Calculated properties

lone iridium adatom at an A step on Ir(111) whose edge has copper in every second site / transition-state theory on RPBE with r²SCAN+rVV10's prefactor (remark: the same calculation in r2SCAN+rVV10 missed its lab check on barriers; the added element's arrangement is assumed) / hopping rate per path for step descent at 25 °C 8.4e-07 s⁻¹ / hopping rate per path for step descent at 100 °C 0.0043 s⁻¹ / hopping rate per path for step descent at 250 °C 72 s⁻¹ / hopping rate per path for step descent at 400 °C 16000 s⁻¹
lone rhodium adatom at an A step on Rh(111) whose edge has tungsten in every second site / transition-state theory on PBEsol (remark: the same calculation in r2SCAN+rVV10 missed its lab check on barriers; the added element's arrangement is assumed) / hopping rate per path for step descent at 25 °C 34000 s⁻¹ / hopping rate per path for step descent at 100 °C 1.3e+06 s⁻¹ / hopping rate per path for step descent at 250 °C 8.1e+07 s⁻¹ / hopping rate per path for step descent at 400 °C 8.1e+08 s⁻¹
Rh/Cu(111) (single adatom, B step, triangular microfacet) / transition-state theory on RPBE with r²SCAN+rVV10's prefactor (remark: the same calculation in r2SCAN+rVV10 missed its lab check on barriers; the adatom is metastable, as it's lower once it enters or rearranges the surface) / hopping rate per path for step descent at 25 °C 0.031 s⁻¹ / hopping rate per path for step descent at 100 °C 19 s⁻¹ / hopping rate per path for step descent at 250 °C 28000 s⁻¹ / hopping rate per path for step descent at 400 °C 1.6e+06 s⁻¹
a single Ti adatom at an A step (with a square microfacet) of Ni(111) / transition-state theory on RPBE (remark: the same calculation in r2SCAN+rVV10 missed its lab check on barriers) / hopping rate per path for step descent at 25 °C 0.19 s⁻¹ / hopping rate per path for step descent at 100 °C 79 s⁻¹ / hopping rate per path for step descent at 250 °C 78000 s⁻¹ / hopping rate per path for step descent at 400 °C 3.6e+06 s⁻¹
Cu adatom at a close-packed W(110) step / transition-state theory on r²SCAN+rVV10 (remark: this method missed its lab check on barriers; the slab's magnetism may be an artefact) / hopping rate per path for step descent at 25 °C 1800 s⁻¹ / hopping rate per path for step descent at 100 °C 100000 s⁻¹ / hopping rate per path for step descent at 250 °C 1e+07 s⁻¹ / hopping rate per path for step descent at 400 °C 1.3e+08 s⁻¹
a single W adatom at an A step (with a square microfacet) of Pt(111) / transition-state theory on PBEsol (remark: the same calculation in r2SCAN+rVV10 missed its lab check on barriers; the adatom is metastable, as it's lower once it enters or rearranges the surface) / hopping rate per path for step descent at 25 °C 9.2e-13 s⁻¹ / hopping rate per path for step descent at 100 °C 8.2e-08 s⁻¹ / hopping rate per path for step descent at 250 °C 0.036 s⁻¹ / hopping rate per path for step descent at 400 °C 49 s⁻¹
single Ru adatom at an A step (with a square microfacet), with Sn in every third site of its edge, of Ru(0001) / transition-state theory on r²SCAN+rVV10 with PBEsol's prefactor (remark: this method missed its lab check on barriers; the adatom is metastable, as it's lower once it enters or rearranges the surface; functionals disagree on its spin; the slab's magnetism may be an artefact; the added element's arrangement is assumed) / hopping rate per path for step descent at 25 °C 0.11 s⁻¹ / hopping rate per path for step descent at 100 °C 61 s⁻¹ / hopping rate per path for step descent at 250 °C 80000 s⁻¹ / hopping rate per path for step descent at 400 °C 4.3e+06 s⁻¹
a single Au adatom at an A step (with a square microfacet) of Au(111) / transition-state theory on r²SCAN+rVV10 (remark: this method missed its lab check on barriers) / hopping rate per path for step descent at 25 °C 1.8e+07 s⁻¹ / hopping rate per path for step descent at 100 °C 1.7e+08 s⁻¹ / hopping rate per path for step descent at 250 °C 2.1e+09 s⁻¹ / hopping rate per path for step descent at 400 °C 8.9e+09 s⁻¹
Rh adatom at a close-packed Ta(110) step / transition-state theory on r²SCAN+rVV10 with PBEsol's prefactor (remark: this method missed its lab check on barriers; the program warned about an electronic state; the slab's magnetism may be an artefact) / hopping rate per path for step descent at 25 °C 9.4e-16 s⁻¹ / hopping rate per path for step descent at 100 °C 2.8e-10 s⁻¹ / hopping rate per path for step descent at 250 °C 0.00048 s⁻¹ / hopping rate per path for step descent at 400 °C 1.4 s⁻¹
lone aluminum adatom at an A step on Al(111) whose edge has manganese in every second site / transition-state theory on PBEsol (remark: the same calculation in r2SCAN+rVV10 missed its lab check on barriers; the added element's arrangement is assumed; only a scale, as the barrier is under 3 kT) / hopping rate per path for step descent at 25 °C 2.6e+12 s⁻¹ / hopping rate per path for step descent at 100 °C 2.6e+12 s⁻¹ / hopping rate per path for step descent at 250 °C 2.6e+12 s⁻¹ / hopping rate per path for step descent at 400 °C 2.6e+12 s⁻¹
single Mo adatom at a close-packed step on Mo(110) with 50% Bi in the edge row, at every other site / transition-state theory on PBEsol with r²SCAN+rVV10's prefactor (remark: the same calculation in r2SCAN+rVV10 missed its lab check on barriers; the adatom is metastable, as it's lower once it enters or rearranges the surface; the added element's arrangement is assumed) / hopping rate per path for step descent at 25 °C 2.4e-28 s⁻¹ / hopping rate per path for step descent at 100 °C 3.5e-20 s⁻¹ / hopping rate per path for step descent at 250 °C 7.2e-11 s⁻¹ / hopping rate per path for step descent at 400 °C 1e-05 s⁻¹
a single Cu adatom at a close-packed step of Ag(100) / transition-state theory on PBEsol with r²SCAN+rVV10's prefactor (remark: the same calculation in r2SCAN+rVV10 missed its lab check on barriers) / hopping rate per path for step descent at 25 °C 0.0055 s⁻¹ / hopping rate per path for step descent at 100 °C 5.2 s⁻¹ / hopping rate per path for step descent at 250 °C 13000 s⁻¹ / hopping rate per path for step descent at 400 °C 1e+06 s⁻¹
Co monomer at a B step, the kind with triangular microfacets, on Co(0001) / transition-state theory on r²SCAN+rVV10 with RPBE's prefactor (remark: this method missed its lab check on barriers) / hopping rate per path for step descent at 25 °C 0.016 s⁻¹ / hopping rate per path for step descent at 100 °C 12 s⁻¹ / hopping rate per path for step descent at 250 °C 22000 s⁻¹ / hopping rate per path for step descent at 400 °C 1.4e+06 s⁻¹